Computed values

We ran DFT-LDA on In$_{6}$ClBr$_{5}$ (C2/m) (remark: doubtful: it includes the strain energy of another functional's geometry) and found that its E$_{f}$ is -0.84 eV atom⁻¹.
We ran GGA-PBE on a sheet of InGaSe2 (remark: doubtful) and found that its conduction band minimum below the vacuum level is 4.41 eV.